Computed values

## In2SnPb [I-4m2], +2% uniaxial strain parallel to [010]
LDA results
remark: doubtful
mean Fermi velocity: 10.14 10⁵ m/s
energy relative to the unstrained cell: 0.554 meV/atom

## IrAl3 [P-3m1]
SG4 results
remark: doubtful
mean Fermi velocity: 5.541 10⁵ m/s